DFT results

An O atom (bonded to 4 In; 3.04 Å from the defect) at an O vacancy (charge 0; the missing O was bonded to 4 In; nearest metals In at 1.9 Å, In at 2.0 Å, In at 2.4 Å, In at 2.5 Å and In at 3.6 Å) in amorphous In2O3 was studied in LAK on r2SCAN geometries (remark: such values missed their lab check; a learned potential made the glass; it may ionize in a larger cell), where its C_Q(¹⁷O) equals 1.48 MHz.
Within r2SCAN+rVV10, WCl5 on unpassivated hexagonal La2O3(0001) (coverage 0.83 × 10¹⁴ cm⁻², molecular state) is found to have a shortest bond from adsorbate Cl to surface La of 3.13 Å, a shortest bond from adsorbate W to surface O of 1.82 Å and a largest change in W-Cl bond length on adsorption of 0.231 Å.
Within HSE06 hybrid DFT, an O interstitial paired with substitutional Pt in diamond cubic silicon [Fd-3m] (ground-state structure at each charge state q) is found to have a thermodynamic transition level ε(+1/0) relative to the valence band maximum at a hydrostatic volumetric strain of -1.5% of 0.080 eV, a thermodynamic transition level ε(+1/0) relative to the valence band maximum at a hydrostatic volumetric strain of +1.5% of 0.103 eV and a (+1/0) charge transition level above the VBM at +1% strain under uniaxial stress along [110], most favorable defect orientation of 0.017 eV.
An O atom (neighbours Zn at 1.91 Å (which has 4 O), Zn at 1.96 Å (3 O), Zn at 2.00 Å (4 O), Zn at 2.14 Å (4 O); 2.91 Å from the defect) at an O vacancy (charge +2; the missing O was bonded to 3 Zn; nearest metals Zn at 1.8 Å, Zn at 1.9 Å, Ga at 3.0 Å, Ga at 3.1 Å and Ga at 3.2 Å) in a-Ga-Zn-O (cation ratio Ga:Zn = 1:2) was studied in r2SCAN meta-GGA (remark: such values missed their lab check; a learned potential made the glass; includes a lasting rearrangement of the glass), where its C_Q(¹⁷O) equals -3.44 MHz and its EFG tensor asymmetry equals 0.71.
Within PBE0-D3(BJ)//ωB97X-D3(BJ), the gas-phase ion-pair formation e⁻ + ReO2(NMe2) → ReO2⁻ + NMe2⁺ (rearranged) + e⁻ (remark: not checked against measurements) is found to have a thermochemical onset at 0 K of 7.85 eV.
Within r2SCAN meta-GGA, Cl diffusion along the coincidence interface between Cu (111) and the O-terminated (0001) face of α-quartz SiO2 (4:1 supercell match, relative rotation 0°, with the strain (2.8% and 2.8%) applied to SiO2) (remark: this method missed its lab check; an idealized interface; may depend on the cell's width) is found to have an activation energy in the easiest direction minus the bulk value of 0.30 eV and a lowest grain-boundary diffusion activation energy relative to bulk, including the segregation energy of -2.08 eV.
the aqueous cleavage of the Si-O bond of SiF3-OGa(OH)2(H2O) (a cluster model of a silicate of Ga) by HF (3 further explicit waters, etchant at 1 mol/L, associative path) was studied in r2SCAN-D4/SMD//B3LYP-D4 (remark: this method missed its lab check; in ωB97M-V/SMD it lies below a neighboring minimum, so is no barrier from that side; includes the metal's uptake of water; the metal may hold too few waters; forms with a further bridge, which can be much lower, were left out), where its G(TS4) − G(separated reactants) for H transfer at 25 °C equals -41.0 kJ/mol.
a single ZrS2 sheet on a polar monolayer Al2Se3 substrate of the α-In2Se3 structure type (1×1 stacked on 1×1, lattice mismatch accommodated by straining the polar layer, polarized away from ZrS2 with its sixfold-coordinated side in contact) was studied in r2SCAN+rVV10 (remark: not checked against measurements), where its VBM energy difference ΔE_VBM (ZrS2 minus polar layer) equals -0.101 eV, its Ev of ZrS2 (vacuum level below the polar layer set to zero) equals -4.781 eV, its conduction band discontinuity, Ec(ZrS2) − Ec(polar layer) equals -0.462 eV and its E_CBM(ZrS2) − E_vac(below the polar layer) equals -3.247 eV.
Within r2SCAN+rVV10 on rev-vdW-DF2 geometries, an ordered monolayer of the phosphonic acid C11H25O3P (R-PO(OH)2 → RPO3H* + H*, R = undecyl, H* on a surface anion) on bare GaN(10-10) (2.43 molecules per nm², 2 per cell) (remark: not checked against measurements; protons moved, so the layer isn't quite the equation's product) is found to have a monolayer formation energy per molecule from the uncoated substrate and the vapor (negative values favorable) of -6.27 eV.
A Ru-on-Zn substitution in wurtzite zinc oxide [P63mc] (total magnetization (μB): 0 for q = +2, 1 for q = +1, metastable minimum for q = +1) was studied in r2SCAN meta-GGA (remark: a lower electronic state was found; from an extrapolated curve; such barriers missed their lab check, and real ones can be far lower), where its height of the crossing point above the initial-state minimum in the configuration coordinate diagram, electron capture at q = +2 equals 0.11 eV, its Marcus barrier for electron capture in charge state +2 equals 0.11 eV and its Marcus hole-capture barrier, q = +1 equals 0.00 eV.
Within HSE06 hybrid DFT, a near-interface Ge vacancy in SiO2/Si0.75Ge0.25(110) (Si0.75Ge0.25 pseudomorphic to Si) (interface 1, 2.9 Å into the Si0.75Ge0.25, site coordinated by 1 Ge and 3 Si, Fermi level at the valence-band maximum of Si0.75Ge0.25, relative to Ge) (remark: one site in one model; not checked against measurements) is found to have an E_form(q = -1) of 4.03 eV and an E_form(q = -2) of 4.80 eV.
Al on Si's site next to B on Si's site in 4H-SiC [P63mc] (in its lowest form at each charge) was studied in r2SCAN meta-GGA (remark: the pair may not be bound; not checked against measurements), where its lowest of the three principal elastic dipole components, charge -2, Fermi level pinned to the VBM (positive = lattice dilation) equals -6.4 eV, its intermediate principal double-force moment of the defect (elastic dipole, positive = expansive), charge -2, Fermi level at the top of the valence band equals -5.6 eV and its maximum eigenvalue of the elastic dipole tensor Pij for q = -2 and EF = E_VBM (positive = expansive) equals 2.3 eV.
interstitial Si near the interface of Si4O5N2 on Si(001) (1.2 Å into the Si from interface 1, bonded to 1 N + 1 O + 1 Si at charge +2, bonded to 1 N + 3 Si at charge 0) was studied in r2SCAN meta-GGA (remark: one site in one model; shallow levels aren't counted), where its stable charge state q for EF = EV (Si) equals 2 e and its charge state of lowest formation energy at the Si conduction band minimum equals 0.00 e.
interstitial N near the interface of SiO2 on Si3N4 (1.1 Å into the amorphous SiO2 from interface 2, bonded to 1 N + 1 Si at charge +1, bonded to 3 Si at charge -3) was studied in HSE06 hybrid DFT (remark: one site in one model; includes a wider rearrangement of the stack; the defect moves or rebonds away from this site; not converged with the cell's size; this method missed its lab check), where its effective U for charge state -1 equals 2.83 eV.
Within DD-PBE0 on HSE06 geometries, a La-on-Zr substitution paired with a F-on-O substitution in zircon (ZrSiO4) (charge -1, spin 1/2, about Cs symmetry, nucleus: O with 1 Si at 1.60 Å, 1 Zr at 2.19 Å and 1 La at 2.32 Å, 2.19 Å from the atom with the most spin) (remark: this charge is never the stable one) is found to have a ¹⁷O isotropic hyperfine coupling constant of 2.23 MHz, an anisotropic ¹⁷O hyperfine coupling constant b (A∥ = a + 2b) of -0.60 MHz, a ¹⁷O quadrupole coupling constant of -2.88 MHz and a local spin population from Voronoi analysis of 0.010 electrons.
The etch step (*O)SiF3 + HCl(g) + NH3(g) → *OH + NH3(g) + SiClF3(g) (HCl breaking the last Si-O back bond, with NH3 as the proton's relay; once the site has reacted with 2 HF) on α-cristobalite SiO2(101) surface with 4.9 single silanols/nm² (1.63 nm² surface cell) was studied in r2SCAN+rVV10 (remark: this method missed its lab check on barriers; a better way to the gas may need less; a higher saddle may lie on the way; a proton is already shared or passed in the adsorbed state; the saddle covers only a later part of the step), where its overall Ea (max. rise from any state to a later one, incl. desorption) equals 2.61 eV.